First-principles data

DFT (r2SCAN) predicts that the (100) facet of monoclinic MgBiS2Br (space group C2/m) (6.3-Å-thick slab) has an EA of 3.90 eV.